Calculated properties

ZrNb$_{2}$CN$_{2}$ (space group Imm2, #44)
functional: DFT (PBEsol)
lowest optical-branch frequency at the BZ center (negative for an imaginary mode): 150.4 1/cm

Ta4AlW5 (space group P4/mmm), +0.5% biaxial strain in the (001) plane
functional: SevenNet-0 (machine-learned potential)
remark: without LO-TO splitting
ω$_{max}$(Γ): 315 1/cm

Cu$_{2}$InAlS$_{4}$ (space group I-42m, #121), -1.5% [001] uniaxial strain
functional: r2SCAN+D3(BJ)-ATM
strain energy per atom: 0.756 meV per atom
longitudinal stress in uniaxial tension (+) or compression (−): -0.815 GPa

InGa$_{5}$Se$_{6}$ (space group Cm, #8)
functional: rVV10
V/N: 26 Å³ per atom

Rh$_{3}$Pt (space group I4/mmm, #139)
functional: WC
formation enthalpy: 0.0 eV atom⁻¹

MgSn$_{3}$O$_{4}$ (space group Amm2, #38)
functional: rVV10
direction-averaged hole mass m$_{h}$ (harmonic mean): 0.977 m_0
G$_{VRH}$: 20.31 GPa
Young's modulus E in the Hill approximation: 50.80 GPa
Voigt-Reuss-Hill Poisson ratio ν$_{VRH}$: 0.250

Cd$_{3}$Zn$_{2}$STe$_{4}$ (space group Cm, #8), -2.4% isotropic strain within the (010) plane
functional: PET-MAD-S 1.6 (machine-learned potential)
strain energy per atom: 8.245 meV per atom
average of the two in-plane principal stresses (tension taken as positive): -1.865 GPa

K$_{2}$RbBiF$_{6}$ (space group R3, #146), +3% isotropic strain within the (11-20) plane
functional: r2SCAN+D3(BJ)-ATM
average ε$_{∞}$: 2.084
long-wavelength refractive index n$_{∞}$ averaged over polarisation directions: 1.444

Sc3Ru2Au (space group Cmmm)
functional: hybrid DFT (HSE06)
calculated band-gap energy: 0.0 eV

YHfN (space group P-6m2)
functional: LDA (VWN)
D(E) averaged from about 0.2 eV below to about 0.2 eV above E$_{F}$: 0.438 states/eV per atom

In$_{2}$Ga$_{2}$Al$_{3}$Sb$_{7}$ (space group R3m, #160)
functional: optB86b-vdW
remark: doubtful: it includes the strain energy of another functional's geometry
formation enthalpy: -0.1 eV atom⁻¹

AgHf$_{2}$Ti (space group P4/mmm, #123)
functional: DFT-LDA
remark: without LO-TO splitting
ω$_{max}$(Γ): 246 1/cm

MgZn3STe3 (space group Pmm2)
functional: DFT (PBEsol)
remark: doubtful
average ε$_{∞}$: 7.669
long-wavelength refractive index n$_{∞}$ averaged over polarisation directions: 2.769

Au$_{4}$CaSb$_{2}$ (space group R-3m, #166)
functional: MS-PBEl
formation enthalpy: -0.3 eV atom⁻¹

CdMn$_{2}$SnO$_{6}$ (space group R3, #146)
functional: OFR2
magnetization M: 0.8 μB/atom

Cd$_{4}$Co (space group I4/m, #87), +2.25% equibiaxial strain in (001), other strain components zero
functional: DFT (PBEsol)
D(E) averaged from about 0.2 eV below to about 0.2 eV above E$_{F}$: 0.493 states/eV per atom
strain energy per atom: 6.463 meV per atom
average of the two in-plane principal stresses (tension taken as positive): 2.165 GPa